Q: What does r2SCAN meta-GGA give for an O vacancy with added 2 H near the interface of amorphous Al2O3 on amorphous InGa3Zn2O8 (1.2 Å into the amorphous Al2O3 from interface 1) (remark: one site in one model; a nearby site is lower; a lower state of another sort isn't counted; includes a wider rearrangement of the stack; a lower structure may be missing; not checked against measurements)?
A: The binding energy relative to 2 separated H interstitials 4.1 Å deep in amorphous Al2O3 (positive for binding), with the Fermi level at the a-InGa3Zn2O8 CBM is 0.11 eV.